Computed values

rutile tin dioxide (P4_2/mnm), Ir-on-Sn substitution, +1 charge state, total spin 1, close to D2h | r2SCAN on HSE06 geometries | net unpaired spin on all iridium atoms combined: 1.13 electrons | net unpaired spin on all oxygen atoms combined: 0.87 electrons | net unpaired spin on all tin atoms combined: 0.00 electrons